DFT results

r²SCAN gives the (110) surface plane of Rh5BeAl4 (#123) a work function of 4.80 eV. r²SCAN gives Al3C2 (C2/m) a formation energy of -0.08 eV/atom. r2SCAN+U predicts that Mn2WO5 (#14) has a formation energy of -2.17 eV/atom. r²SCAN predicts that YScO2(O2) (#74) has a formation energy of -3.09 eV/atom.